Calculated properties

With r2SCAN+rVV10, we obtain for Pca2₁ Hf₀.₂₅Zr₀.₇₅O₂ with 12.5% La on cation sites, compensated by vacancies on 3.12% of O sites (stress-free, one quasi-random Zr21Hf7La4O62 cell) (remark: the polar phase is strongly distorted) a density of 6.982 g/cm3 and an effective polar vibrational mode frequency of 265 cm⁻¹.
Calculations on the mean spectrum of 56 random O atoms in amorphous In-Zn oxide (In:Zn = 5:1) (defect-free, 1 eV broadening, energy scale calibrated to ZnO's measured peak) with r2SCAN with half a core hole (remark: not checked against measurements; a learned potential made the glass) yield a maximum cross-section σ_max of the 1st of 2 O K-edge absorption peaks of 1.03 Mb and an O K-edge XAS peak cross-section (peak 2 of 2) of 0.83 Mb.
With HSE06 on r2SCAN+rVV10 geometries, we obtain for Mg/Sn co-doped rocksalt AlN with 25% Mg and 25% Sn on the cation sites (stress-free, one quasi-random Al24Mg12Sn12N48 cell) (remark: this method missed its lab check) a calculated band gap E_g (counting any defect levels) of 3.9 eV.
Calculations on S on O's site next to a vacancy of Si in alpha-quartz SiO2 [P3221] (charge +1, spin 1/2, about C1 symmetry, nucleus: Si with 4 O at 1.58 to 1.82 Å, part of the defect, 5.61 Å from the atom with the most spin) with HSE06 hybrid DFT (remark: this charge is never the stable one) yield a Voronoi spin population of the atom of 0.000 electrons.
With LAK ΔSCF on r2SCAN geometries, we obtain for a Zn atom (neighbours O at 1.94, 1.98 and 2.08 Å; H at 1.61 Å; nearest metal Ga at 2.87 Å; 1.61 Å from the defect) at an O vacancy with one H 2.7 Å away (charge -1; as H on metal; the missing O was bonded to 2 In and 1 Ga; the metals nearest to the vacant site are In at 1.5 Å, Ga at 1.7 Å, In at 2.9 Å, Zn at 3.2 Å and In at 3.3 Å) in amorphous mixed oxide of indium, gallium and zinc in the atomic proportions 3:1:1 (remark: not checked against measurements; a learned potential made the glass; metals trap two of the electrons, and in HSE06 such forms are almost never as stable as charge +1; includes a lasting rearrangement of the glass; without the cell's charged background, about 0.2 eV higher per unit of positive charge) a Zn 2p core-level binding energy shift relative to the Zn average in the defect-free film of -0.27 eV.
Calculations on the gas-phase protolysis Rh(MeCp)(chd) + HI → Rh(chd)I + MeCpH (MeCpH: 1-methylcyclopentadiene, chd: 1,3-cyclohexadiene) with transition-state theory with Eckart tunneling on r2SCAN-D4//ωB97X-D3(BJ) (remark: the same calculation in ωB97M-V missed its lab check on rates) yield a log10 of the bimolecular rate constant in cm³/(molecule·s) at 100 °C (high-pressure limit) of -18.1, a log10 of the bimolecular rate constant in cm³/(molecule·s) at 200 °C (high-pressure limit) of -17.2, a log10 of the bimolecular rate constant in cm³/(molecule·s) at 300 °C (high-pressure limit) of -16.6 and a log10 of the bimolecular rate constant in cm³/(molecule·s) at 400 °C (high-pressure limit) of -16.1.
With r2SCAN+rVV10, we obtain for one Pb atom on free-standing monolayer 1T-HfSe2 with two Se vacancies, one in each face and as close as they can be (where it lands) a Bader charge on the Pb atom of -0.02 e and a minimum Pb–Hf separation of 3.19 Å.
Calculations on a surface O atom (bonded to Zn, and to Si of the adsorbate; accepting an H bond from O; 0.6 Å above the adsorbate-free surface's top heavy atom) beside reacted SiH2I2 (split into SiH2 (on O) and 2 × I (on Zn)) on hydroxyl-terminated wurtzite ZnO(0001) with bridging OH at a surface density of 5.6 nm⁻² (coverage 0.92 per nm²) with PBEsol ΔSCF on r2SCAN+rVV10 geometries (remark: its lab check passed, but had no case like this; the slab has an unscreened polarization field; the slab's own field lowers the top's lines by roughly 0.2 eV against the substrate's; other products may be lower) yield an O 1s binding energy (referenced to the vacuum level of the adsorbate-free surface, calibrated to one measured line) of 533.89 eV and an O 1s core-level shift with respect to the substrate line of 0.36 eV.
Calculations on a C atom (bonded to 3 H and N; one of 2 alike) of intact adsorbed SiH3(NMe2) on Ir(111)-(2×2)-O (θ = 1/4, fcc sites) (coverage 0.98 per nm²) with r2SCAN on r2SCAN+rVV10 geometries (remark: at best metastable, as a reacted form is lower) yield a ground-state Bader charge of C of 0.24 e, a Bader charge of C with the core hole (hole charge included) of -0.83 e and a Bader electrons gained by the adsorbate upon core-hole creation (overestimates the charge transfer) of 0.35.
With r2SCAN on HSE06 geometries, we obtain for Sc on Zr's site next to Y on Zr's site in monoclinic ZrO2 [P21/c] (charge -1, spin 1/2, about C1 symmetry, nucleus: O with 2 Zr at 2.00 to 2.12 Å and 1 Y at 2.17 Å, 2.9 Å from the atom with the most spin) (remark: this charge is never the stable one) a C_Q(¹⁷O) of -1.01 MHz and a Voronoi spin population of the atom of 0.037 electrons.
With r2SCAN meta-GGA, we obtain for an O atom (neighbours Ga at 1.85 Å (which has 4 O), Ga at 1.86 Å (3 O), Ga at 1.89 Å (4 O); 2.87 Å from the defect) at an O vacancy holding one H (charge 0; as H on metal; the missing O was bonded to 3 Ga; nearest metals Ga at 1.6 Å, Ga at 1.7 Å, Ga at 2.3 Å, Ga at 3.3 Å and Ga at 3.4 Å) in amorphous Ga-Zn oxide (Ga:Zn = 5:1) (remark: a learned potential made the glass; this form is never the stable one in HSE06) a local s spin magnetization inside the PAW sphere of 0.005 electrons and a p-orbital spin population in the atom's PAW sphere of 0.023 electrons.
Calculations on the band of the antisymmetric C-H stretch of CH3 bonded to N (2 modes per cell) at the reacting site after the step NMe2* → MeN=CH2* + H* (earlier: NMe2 is adsorbed alone) on bare Ru(0001) (1.0 nm² cell) with r2SCAN+rVV10 (remark: not checked against measurements; the product may have lower forms) yield an out-of-plane IR intensity per cell of 22 km/mol.
With DD-r2SCAN, we obtain for a defect pair of the gallium vacancy and tin incorporated on the gallium sublattice in InGaZnO₄ [P2/m] (with its cations ordered, net spin 1 μB at charge +1 and 2 μB at charge 0, in a metastable form at charge +1) (remark: may be a broken-symmetry spin state; one charge is never the lowest (negative U); the spin is unsure; such values missed their lab check) a vertical emission energy for recombination of a conduction band electron with the defect in charge state +1 of 1.57 eV, a vertical optical transition energy for electron ionization at q = 0 of 3.86 eV, a classical (Franck-Condon) emission energy for radiative hole capture at charge 0 of 0.22 eV and an E_abs for hole photoemission to the valence band from q = +1 (vertical) of 2.52 eV.
With r2SCAN with semicore states, we obtain for an O atom (bonded to 1 In and 3 Zn at 2.01 to 2.13 Å) in amorphous mixed oxide of indium, gallium and zinc in the atomic proportions 1:1:2 (defect-free, quenched sample 7) (remark: such values missed their lab check; a learned potential made the glass) an oxygen-17 quadrupolar coupling C_Q of -1.85 MHz.
With LAK with a full core hole on r2SCAN geometries, we obtain for an O atom (neighbours In at 2.12 Å (which has 5 O), In at 2.18 Å (6 O), In at 2.22 Å (5 O), In at 2.23 Å (6 O); 2.38 Å from the defect) at an O vacancy (charge +2; the missing O was bonded to 3 In and 1 Zn; nearest metals Zn at 1.9 Å, In at 2.1 Å, In at 2.4 Å, In at 2.9 Å and In at 3.3 Å) in amorphous In-Zn oxide (In:Zn = 2:1) (1 eV broadening, energy scale calibrated to ZnO's measured peak) (remark: such values missed their lab check; a learned potential made the glass; includes a lasting rearrangement of the glass) an oxygen K-edge XAS onset (0.25 Mb cross-section threshold) of 531.48 eV, a center of mass of the O K-edge XAS spectrum between 528 and 548 eV of 538.21 eV, an E_peak (O K-edge XAS, peak 1 of 3) of 533.4 eV, an energy of the 2nd of 3 peaks in the O K-edge XANES of 535.7 eV and an energy of the 3rd of 3 absorption maxima at the oxygen K edge of 538.2 eV.
Calculations on a Hf atom (bonded to 4 N, and to O of the surface) of intact adsorbed Hf(NEtMe)4 on clean MgO(100) (coverage 0.71 per nm²) with r2SCAN on r2SCAN+rVV10 geometries yield a ground-state Bader charge of Hf of 2.40 e, a Bader charge of Hf with the core hole (hole charge included) of 2.38 e and a Bader electrons gained by the adsorbate upon core-hole creation (overestimates the charge transfer) of 0.21.